ZrSn2S6 (No. 12) by r²SCAN+D3(BJ) → mean spacing of the layers 5.923 Å
Sn2GeSe6 (C2/m) by PBE+D3(BJ) → mean spacing of the layers 5.946 Å
TiSnSe4 (No. 10) by PBE+D3(BJ) → mean spacing of the layers 5.842 Å
MoTe2 (No. 11) by PBE+D3(BJ) → mean spacing of the layers 6.632 Å
BiSb3Se6 (Cm) by r²SCAN+D3(BJ) → mean spacing of the layers 9.689 Å
TiSnS2Se2 (No. 10) by PBE+D3(BJ) → mean spacing of the layers 5.783 Å
Mo2ReS5Se (Cm) by PBE+D3(BJ) → mean spacing of the layers 6.090 Å
As2S3 (No. 14) by PBE+D3(BJ) → mean spacing of the layers 4.678 Å
Sb4Se3Te3 (No. 10) by r²SCAN+rVV10 → mean spacing of the layers 10.15 Å
Y2C2IBr (No. 8) by PBE+D3(BJ) → mean spacing of the layers 10.05 Å
WMoVS6 (No. 8) by r²SCAN+D3(BJ) → mean spacing of the layers 5.989 Å
HfS3 (No. 11) by PBE+D3(BJ) → mean spacing of the layers 8.806 Å
WMoS4 (Pm) by PBE+D3(BJ) → mean spacing of the layers 6.010 Å
InSb3Te6 (Cm) by PBE+D3(BJ) → mean spacing of the layers 9.897 Å
AgGaBr4 (C2/m) by PBE+D3(BJ) → mean spacing of the layers 6.082 Å
SnSSe (Cm) by PBE+D3(BJ) → mean spacing of the layers 5.928 Å
In3Ga3Se5Te (Cm) by r²SCAN+D3(BJ) → mean spacing of the layers 8.350 Å
ScTaS6 (No. 6) by r²SCAN+D3(BJ) → mean spacing of the layers 8.909 Å
Hf2ZrSe3Te3 (No. 8) by PBE+D3(BJ) → mean spacing of the layers 6.389 Å
HfSnS2Se2 (No. 10) by PBE+D3(BJ) → mean spacing of the layers 5.910 Å
WTiMoS6 (No. 8) by PBE+D3(BJ) → mean spacing of the layers 5.883 Å
SbVSe4 (P2/m) by PBE+D3(BJ) → mean spacing of the layers 5.596 Å
Mo2S2SeTe (No. 8) by PBE+D3(BJ) → mean spacing of the layers 6.274 Å
In2Ga2S3Te (No. 8) by PBE+D3(BJ) → mean spacing of the layers 8.345 Å
SnPtS4 (No. 12) by PBE+D3(BJ) → mean spacing of the layers 5.310 Å
FePS3 (No. 12) by rev-vdW-DF2 → mean spacing of the layers 6.276 Å
NbSn2S4Se2 (Cm) by PBE+D3(BJ) → mean spacing of the layers 5.804 Å
NbW2S5Se (No. 8) by PBE+D3(BJ) → mean spacing of the layers 5.995 Å
Si3GeC2O4 (No. 5) by r²SCAN+D3(BJ) → mean spacing of the layers 6.065 Å
BiBr3 (No. 12) by PBE+D3(BJ) → mean spacing of the layers 6.415 Å
In2SeS (No. 8) by PBE+D3(BJ) → mean spacing of the layers 8.209 Å
In5GaSe4S2 (No. 8) by PBE+D3(BJ) → mean spacing of the layers 8.203 Å